Computed values

| formula | case | method | remark | result |
|---|---|---|---|---|
| Ir(acac)(CO)2* → Ir(CO)2* + acac* on Ir(211) with 7.7 O per nm² preadsorbed | 1.82 nm² cell, acac: acetylacetonate | harmonic transition-state theory on RPBE//rev-vdW-DF2 | an adsorbed state may be short-lived; it may split as it lands; may be too fast, as any rise to the separated fragments isn't counted; the reactant is unbound in this method, so this means little | log10 of the forward rate constant in s⁻¹ at 200 °C 7.6; log10 of the forward rate constant in s⁻¹ at 300 °C 8.6; log10 of the forward rate constant in s⁻¹ at 400 °C 9.4 |
| Langmuir–Hinshelwood step H2* + Br* → HBr* + H* on the (321) surface of Mo precovered with 7.2 Br per nm² | 1.11 nm² cell | harmonic transition-state theory on RPBE//rev-vdW-DF2 | the barrier may be too high, as the path starts above the reactants' lowest state; the layer rearranges into a higher form than its reference, and a lower one may exist; only an estimate, as no saddle converged | log10 of the forward rate constant in s⁻¹ at 200 °C, per site at unit coverages -14.1; log10 of the forward rate constant in s⁻¹ at 300 °C, per site at unit coverages -9.4; log10 of the forward rate constant in s⁻¹ at 400 °C, per site at unit coverages -6.0; log10 of the reverse rate constant in s⁻¹ at 300 °C, per site at unit coverages -3.4 |